Q: What does DFT (r2SCAN) give for a Ga atom (bonded to 4 O; 3.35 Å from the defect) at an O vacancy holding two H (charge 0; as two H on metals; the missing O was bonded to 3 In and 1 Zn; nearest metals In at 1.8 Å, Zn at 2.0 Å, In at 2.2 Å, In at 2.6 Å and Ga at 3.5 Å) in InGaZnO4 in the amorphous phase (remark: such values missed their lab check; a learned potential made the glass; includes a lasting rearrangement of the glass; the sign means little, as η is near 1)?
A: The ⁷¹Ga C_Q is -9.8 MHz and the ηQ is 0.91.